When strontium stannate (Imma) is calculated with LDA, the median ħω of optical transitions is 8.239 eV.